{"compound": "ordered W₀.₅Mo₀.₅Se₂", "system": "freestanding sheet, +3% biaxial strain in its plane", "method": "RPBE", "computed minimum direct band gap [eV]": 1.313}